[r2SCAN] Sr₂AgAl₃ (Cm, monoclinic): absorption of a small sphere in water (400 to 700 nm) = 17 μm²/μm³, absorption of a small sphere in water (700 to 1350 nm) = 5.5 μm²/μm³
[r²SCAN+rVV10] Pd₂SnO₆ (C2/m, monoclinic): electron mass within layers = 1.2 m_e, electron density of states mass = 2.1 m_e, effective density of conduction states at 300 K = 7.7e+19 per cm³, distance to the next conduction band = 0.08 eV, hole mass = 2.9 m_e, hole mass within layers = 2.2 m_e